Simulation summary

| crystal | space group | case | theory | remark | result |
|---|---|---|---|---|---|
| amorphous InGaZnO4 of low density (5.24 g/cm³) | - | In atom (bonded to 6 O; 2.60 Å from the defect) at an O vacancy holding two H (charge +2; as one H on metal and a hydroxyl; the missing O was bonded to 2 Ga and 2 Zn; nearest metals Ga at 1.8 Å, Ga at 1.9 Å, Zn at 2.6 Å, Zn at 3.4 Å and Zn at 3.6 Å) | LAK on r2SCAN geometries | such values missed their lab check, which had only other elements; a learned potential made the glass; includes a lasting rearrangement of the glass | ¹¹⁵In nuclear quadrupole coupling constant (C_Q) -170 MHz |
| orthorhombic PtF₆ | Pnma | - | r2SCAN+rVV10//rev-vdW-DF2 | not checked against measurements; open d shells are described poorly without a U | ΔfH at T = 298 K, harmonic, referenced to Pt(s) + F₂(g) at p(F₂) = 1 bar -1.230 eV per atom |
| β-Si₃N₄(0001) with 6.0 × 10¹⁴ NH₂/cm² and 6.0 × 10¹⁴ NH/cm² | - | etch step (*N)2(*NH)Si(SH) + HF(g) → (*N)2(*NH)SiF + H2S(g) (HF replacing SH), 1.50 nm² slab model | r2SCAN+rVV10 | - | slab HOMO energy vs. vacuum after reaction, with any gas-phase product removed -4.42 eV; vacuum-referenced energy of the slab's lowest unoccupied state after reaction and desorption of any volatile product -0.57 eV; dipole moment change Δμz per cell (z pointing out of the surface, after minus before the step, any volatile product removed) 0.10 e Å |
| the gas-phase oxidative addition PtCl2(CO) + CH4 → PtH(CH3)Cl2(CO) | - | - | ωB97X-D3(BJ) | - | entropy change from separated reactants to the transition state on the singlet potential energy surface at 298 K and 1 bar -135.0 J/(mol K); ΔZPVE from the separated reactants to the singlet TS -3.1 kJ mol⁻¹ |
| reaction Ni(tmeda)* → Ni(CH3N(CH2)CH2CH2N(CH3)CH3)* + H* on Ni/Si-terminated NiSi(111) | - | tmeda: tetramethylethylenediamine | r2SCAN+rVV10//rev-vdW-DF2 | this method puts whole depositions too far uphill | reaction energy at infinite separation of the adsorbed species -0.42 eV |
| elementary step *ZnF + *H → *Zn + *HF over Ir(111) | - | - | harmonic transition-state theory on rev-vdW-DF2 | this method missed its lab check on barriers; the saddle is only one stage's, and another may be higher; DFT didn't follow the whole path | base-10 logarithm of the per-site forward rate constant in s⁻¹ at 200 °C and unit coverages 4.5; base-10 logarithm of the per-site forward rate constant in s⁻¹ at 300 °C and unit coverages 6.0; base-10 logarithm of the per-site forward rate constant in s⁻¹ at 400 °C and unit coverages 6.9; log₁₀(k_−1/s⁻¹), reverse step, per site with θ = 1 for each reacting adsorbate, T = 300 °C 12.8 |
| gas-phase ligand exchange ZnCl2 + Zn(C2H5)2 → Zn(C2H5)Cl + Zn(C2H5)Cl | - | - | r2SCAN-D4//ωB97X-D3(BJ) | not checked against measurements | molar reaction enthalpy ΔrH at T = 298 K -39.5 kJ mol⁻¹ |
| substitutional W on the Mo site next to Te vacancy in freestanding 2H-MoTe₂ monolayer | - | - | r2SCAN+rVV10 with spin–orbit coupling | such values missed their lab check | ε(1+/0) − Ev -0.55 eV; Ec − ε(1+/0) 1.59 eV; absolute (+1/0) transition level (vacuum level = 0) -5.50 eV; ε(0/1−) − Ev 0.88 eV; Ec − ε(0/1−) 0.16 eV; absolute (0/-1) transition level (vacuum level = 0) -4.06 eV |
| ordered Hf₀.₅Zr₀.₅O₂ | P1̄ | Fe at an interstitial site, ordered alloy | r2SCAN | this charge state isn't settled | d_min(Fe–O), q = +2 1.88 Å; d_min(Fe–O), q = +1 1.95 Å |
| an isolated pair of neutral Nb and Xe atoms | - | lowest electronic state found, relative to the separate atoms | scalar-relativistic Hartree-Fock | not checked against measurements | potential energy of interaction with the atoms 1.4 Å apart 66.81 eV; potential energy of interaction with the atoms 1.5 Å apart 47.05 eV; potential energy of interaction with the atoms 1.6 Å apart 33.26 eV; potential energy of interaction with the atoms 1.8 Å apart 16.76 eV; potential energy of interaction with the atoms 2 Å apart 8.451 eV; potential energy of interaction with the atoms 2.2 Å apart 4.240 eV |
| rutile TiO₂ with 2 Al_Ti and 2 Li_i per 8-f.u. cell | - | lowest-energy arrangement identified, zero stress, space group C2, ideal rutile cell setting with a ≤ b | PBEsol | not checked against measurements | a-axis lattice constant 4.635 Å; lattice parameter b 4.752 Å; lattice parameter c 2.882 Å; formula unit volume Vfu 31.74 Å3; maximum absolute deviation of the lattice angles α, β, γ from 90° 1.2 degrees |
| Si₄O₅N₂ glass | - | reaction Si-O + HF → Si-F + H-O of one molecule with one Si-O bond, attack on Si bonded to 4 O, cleaving one typical 1.62 Å bond to O that bridges 2 Si at 131° | PBE0-D3(BJ) on r2SCAN+rVV10 geometries | a learned potential made the glass | theoretical band gap at Γ of the host cell before the molecule is added 6.73 eV; theoretical reactant-state energy gap of the cell at the Gamma point (molecule alongside) 6.71 eV; theoretical Eg (Γ point, TS) 6.72 eV; theoretical HOMO–LUMO gap of the product cell at Γ 6.74 eV |
| aqueous cleavage of the Si-Si bond of SiH3-SiH3 (a cluster model of silicon) by F⁻ with NH4⁺ | - | reactants plus 3 explicit H2O, preformed etchant complex conc. 1 M, associative mechanism | ωB97M-V/SMD//B3LYP-D4 | this method missed its lab check; no saddle was found, so a constrained structure stands in for it | ΔG(TS2, Si–Si cleavage) vs. separated reactants at 25 °C 86.1 kJ mol⁻¹; ΔG(TS3, Si–O formation) vs. separated reactants at 25 °C 89.8 kJ mol⁻¹ |
| clean monoclinic HfO₂(1̄11) surface | - | etch step ClF3(g) → ClF (on 1 O) + 2 F (each on 1 Hf) (ClF3 breaking its Cl-F bond), A = 1.31 nm² per surface cell | r2SCAN+rVV10 | - | zero-point energy change upon adsorption prior to reaction 0.03 eV; ZPE correction to the reaction energy (separated reactants → product) 0.04 eV |
| amorphous In-Zn mixed oxide with a molar In-to-Zn ratio of 1:3 | - | Zn atom (bonded to 4 O; 2.99 Å from the defect) at interstitial H (charge -1; as H on metal; nearest metals Zn at 1.7 Å, Zn at 1.8 Å, In at 2.7 Å, Zn at 2.7 Å and Zn at 2.9 Å) | LAK on r2SCAN geometries | such values missed their lab check; a learned potential made the glass; usually not the lowest form at this charge | ⁶⁷Zn C_Q -18.9 MHz |
| amorphous In-Ga oxide (In:Ga = 1:2) | - | Ga atom (bonded to 5 O; 3.69 Å from the defect) at an O vacancy holding one H (charge +1; as H on metal; the missing O was bonded to 1 In and 2 Ga; nearest metals Ga at 1.9 Å, Ga at 2.0 Å, In at 2.3 Å, In at 3.3 Å and Ga at 3.5 Å) | LAK on r2SCAN geometries | such values missed their lab check; a learned potential made the glass | ⁷¹Ga quadrupolar coupling constant C_Q 21.2 MHz |
| bare Si(001) slab with the (2×1) reconstruction | - | band of the antisymmetric Si-H stretch of SiH2 bonded to Si (mixed with the Si-H stretch of SiH2 bonded to Ge and Si; one mode per cell) at the reacting site after the step Si2H6(g) → Si2H5* + H* (at the two atoms of one dimer (bare Si and bare Ge)), A_cell = 2.4 nm² | PBEsol | not checked against measurements; the product may have lower forms; rough, from few k-points | infrared band strength per cell, summed over the two in-plane axes 38 km/mol |
| 4H-SiC | - | H at an interstitial site next to a substitutional N impurity at the C site, 4H polytype, charge +1, spin 1/2, on the quasi-cubic site of C, about Cs symmetry, nucleus: C with 4 Si at 1.87 to 1.90 Å, 2.32 Å from the atom with the most spin, mean of 2 alike | r2SCAN on HSE06 geometries | this charge is never the stable one | integrated spin magnetization in the atom's Voronoi volume 0.044 electrons |
| Ru(0001) (clean surface) | - | reaction Ru(tmm)(CO)3 → C7H5O3Ru* + H* (by C-H scission; Ru(tmm)(CO)3 = tricarbonyl(trimethylenemethane)ruthenium) at a full inhibitor layer of ethanol (bound by EtOH → C2H5O* + ½ H2; 5.7 per nm²), less one molecule per cell,, slab cell with a surface area of 1.57 nm² | r2SCAN+rVV10 | not checked against measurements; no path to this product was searched; the inhibitors move aside, over an unknown barrier | energy of the adsorbed products relative to the separated reactants -2.57 eV |
| Si₄O₅N₂ on (001) silicon | - | Si atom (bonded to 4 Si at 2.38 to 2.60 Å; 1.9 Å from the defect's centre; 4.1 Å into the Si from the interface) at a Si vacancy (charge 0; 5.1 Å into the Si from the interface) in a stack | PBEsol ΔSCF on HSE06 geometries | atoms' shifts narrowly missed their lab check; one small model of the interface; the frozen core made Si's shifts 12% too large in test molecules | change in the same atom's Si 2p binding energy on introducing the defect 0.40 eV; initial-state Si 2p binding energy shift relative to the same atom in the defect-free structure 0.70 eV; ΔEB^final(Si 2p), screening term only, vs. the same atom without the defect -0.30 eV |
| the gas-phase ligand exchange YCl3 + Al(CH3)3 → Y(CH3)Cl2 + Al(CH3)2Cl | - | - | collision-limit rate theory on ωB97M-V//ωB97X-D3(BJ) | not checked against measurements; no saddle was found, and the real rate may be far lower; the pair may be trapped as a complex | upper-bound log₁₀[k∞(100 °C)/(cm³ molec⁻¹ s⁻¹)] -16.8; upper-bound log₁₀[k∞(200 °C)/(cm³ molec⁻¹ s⁻¹)] -14.9; upper-bound log₁₀[k∞(300 °C)/(cm³ molec⁻¹ s⁻¹)] -13.6; upper-bound log₁₀[k∞(400 °C)/(cm³ molec⁻¹ s⁻¹)] -12.7 |
| Al_i in amorphous Ru₈₀P₂₀ | - | atom relaxed after insertion at the largest voids, unweighted mean over sites | PBEsol on r2SCAN geometries | not checked against measurements; a learned potential made the glass; other atoms move most in some hops | E_sol at the saddle point of the easiest hop, referenced to bulk Al 0.71 eV |
| S at the Σ5 (210)[001] symmetric tilt grain boundary in fcc Rh | - | interstitial, 1.24 solute atoms per nm² | r2SCAN | - | nearest-neighbour S–Rh spacing (minimum) 2.19 Å; Bader charge of the S solute -0.29 e; expansion normal to the boundary relative to the clean boundary 0.15 Å |
| quartz-type GeO₂ | - | vacancy on the O sublattice, lowest-energy configuration for each charge state | HSE06 | not checked against measurements | lowest principal value of the defect elastic dipole, q = +2, Fermi energy at the valence-band maximum (expansion positive) -12.1 eV; intermediate principal double-force moment of the defect (elastic dipole, positive = expansive), charge +2, Fermi level at the top of the valence band -0.4 eV; largest principal value of the elastic dipole tensor in charge state +2 with the Fermi level at the VBM (positive for lattice expansion) 1.9 eV |